CuAl5 in #164; LDA; density of states within about 0.4 eV of the Fermi energy 0.395 states/eV per atom
OsFeP2 in #26; PBEsol; ΔEf -0.53 eV/atom
MgCdZn4S6 in #156, neutral H_i center, 36-site supercell; r²SCAN+D3(BJ) (remark: doubtful: the moment doesn't fit the electron count, so bands are partly filled on this k-mesh); net spin magnetic moment per cell 0.875 Bohr magnetons; highest spin magnetic moment among all atomic sites 0.164 Bohr magnetons
TiIrCo6 in #123, neutral Co_Ir center, 32-site supercell; r2SCAN (remark: doubtful); density of states within about 0.4 eV of the Fermi energy 0.799 states/eV per atom; degree of spin polarisation around EF -58.86 %; net spin magnetic moment per cell 40.23 Bohr magnetons; highest spin magnetic moment among all atomic sites 2.015 Bohr magnetons